DFT results

Q: What does PET-OMAD-S (machine-learned potential) give for Sn3S (Pmm2) (+3% biaxial strain in the (001) plane)?
A: The E_strained − E_unstrained is 13.29 meV per atom and the mean biaxial stress (tension positive) is 2.675 GPa.

Q: What does r2SCAN give for cubic CaPb3 (Pm-3m) (-3% biaxial strain in the (001) plane)?
A: The E_strained − E_unstrained is 8.570 meV per atom and the mean biaxial stress (tension positive) is -1.594 GPa.

Task: estimate the MACE-MPA-0 (machine-learned potential) result for Sc5PSe4 (I4/m) (+0.8% uniaxial strain along [100]).
Answer: E_strained − E_unstrained 0.479 meV per atom and uniaxial normal stress (compression negative) 0.938 GPa

Task: estimate the MACE-MPA-0 (machine-learned potential) result for trigonal InTe2 (P-3m1) (+1% biaxial strain in the (10-10) plane) (remark: doubtful: this method may have relaxed the cell to another structure than the given one).
Answer: E_strained − E_unstrained -2.724 meV per atom and mean biaxial stress (tension positive) -0.137 GPa

Q: What does PBEsol give for γ-cesium lead iodide (Pnma) (+1.5% biaxial strain in the (001) plane, other dimensions held)?
A: The E_strained − E_unstrained is 1.070 meV per atom and the mean biaxial stress (tension positive) is 0.436 GPa.

Task: estimate the SevenNet-l3i5 (machine-learned potential) result for orthorhombic Ta3WAl12 (Immm) (+2% biaxial strain in the (001) plane).
Answer: E_strained − E_unstrained 8.317 meV per atom and mean biaxial stress (tension positive) 4.154 GPa

Task: estimate the PET-OMat-S (machine-learned potential) result for orthorhombic Ta5VCo10 (Immm) (+3% biaxial strain in the (001) plane, other dimensions held).
Answer: E_strained − E_unstrained 34.02 meV per atom and mean biaxial stress (tension positive) 13.18 GPa

Task: estimate the PET-OMAD-S (machine-learned potential) result for tetragonal Sc5Sb4Se (I4/m) (+1.5% uniaxial strain along [100]).
Answer: E_strained − E_unstrained 1.859 meV per atom and uniaxial normal stress (compression negative) 1.692 GPa